Computed values

r²SCAN predicts that FeNi3Pd2Pt2 (space group P2/m, #10) has a mean distance from Pt to its 12 nearest neighbours of 2.666 Å.

GGA-PBEsol gives PdPt5Cu4 (space group P2/m) a mean distance from Pt to its 12 nearest neighbours of 2.719 Å and a mean distance from Pd to its 12 nearest neighbours of 2.758 Å.

r²SCAN gives Cu5Ni3Pt3W (space group Cm, #8) a mean distance from Pt to its 12 nearest neighbours of 2.636 Å and a mean distance from Ni to its 12 nearest neighbours of 2.599 Å.